GGA-PBE predicts that Al$_{3}$Co$_{2}$Rh (P-3m1) has an intraband plasma frequency ω$_{p}$ (isotropic average) of 4.160 eV, a free-carrier plasma energy in the ab plane of 4.172 eV, an intraband plasma frequency ω$_{p}$ (E ∥ c) of 4.137 eV, a ρ × λ (directional average) of 17.34 10⁻¹⁶ Ω m², a ρλ perpendicular to the c-axis of 17.26 10⁻¹⁶ Ω m² and a ρ$_{0λ}$ along c of 17.48 10⁻¹⁶ Ω m².
GGA-PBEsol predicts that L12 Ni$_{3}$Pd (Pm-3m) has an intraband plasma frequency ω$_{p}$ (isotropic average) of 6.999 eV, a ρ × λ (directional average) of 4.300 10⁻¹⁶ Ω m², a ΔE$_{mix}$ vs. Fm-3m Ni and Fm-3m Pd of 31.93 meV per atom, an isotropic Poisson ratio (VRH) of 0.307, a longitudinal sound speed in the polycrystalline material of 5.820 km s⁻¹ and an isotropic aggregate V$_{S}$ of 3.068 km s⁻¹.
GGA-PBEsol predicts that K$_{3}$Pb (Pm-3m) has an intraband plasma frequency ω$_{p}$ (isotropic average) of 2.573 eV and a ρ × λ (directional average) of 25.69 10⁻¹⁶ Ω m².
DFT-LDA predicts that CuPt (P4/mmm) has an intraband plasma frequency ω$_{p}$ (isotropic average) of 6.979 eV, a free-carrier plasma energy in the ab plane of 7.196 eV, an intraband plasma frequency ω$_{p}$ (E ∥ c) of 6.522 eV, a ρ × λ (directional average) of 6.447 10⁻¹⁶ Ω m², a ρλ perpendicular to the c-axis of 5.779 10⁻¹⁶ Ω m² and a ρ$_{0λ}$ along c of 8.385 10⁻¹⁶ Ω m².
GGA-PBE predicts that RhAl (R-3m) has an intraband plasma frequency ω$_{p}$ (isotropic average) of 4.827 eV, a free-carrier plasma energy in the ab plane of 4.818 eV, an intraband plasma frequency ω$_{p}$ (E ∥ c) of 4.846 eV, a ρ × λ (directional average) of 17.19 10⁻¹⁶ Ω m², a ρλ perpendicular to the c-axis of 17.21 10⁻¹⁶ Ω m² and a ρ$_{0λ}$ along c of 17.16 10⁻¹⁶ Ω m².
WC predicts that fcc palladium has an intraband plasma frequency ω$_{p}$ (isotropic average) of 7.080 eV and a ρ × λ (directional average) of 4.286 10⁻¹⁶ Ω m². Experimentally, it has a plasma energy of 5.5 eV.
GGA-PBEsol predicts that Ir$_{3}$Ni (Pm-3m) has an intraband plasma frequency ω$_{p}$ (isotropic average) of 7.207 eV, a ρ × λ (directional average) of 4.830 10⁻¹⁶ Ω m², a ΔE$_{mix}$ vs. Fm-3m Ir and Fm-3m Ni of 102.0 meV per atom, an isotropic Poisson ratio (VRH) of 0.285, a longitudinal sound speed in the polycrystalline material of 5.353 km s⁻¹ and an isotropic aggregate V$_{S}$ of 2.934 km s⁻¹.
RPBE predicts that AuPt (P4/mmm) has an intraband plasma frequency ω$_{p}$ (isotropic average) of 6.526 eV, a free-carrier plasma energy in the ab plane of 6.774 eV, an intraband plasma frequency ω$_{p}$ (E ∥ c) of 6.002 eV, a ρ × λ (directional average) of 8.354 10⁻¹⁶ Ω m², a ρλ perpendicular to the c-axis of 7.533 10⁻¹⁶ Ω m² and a ρ$_{0λ}$ along c of 10.69 10⁻¹⁶ Ω m².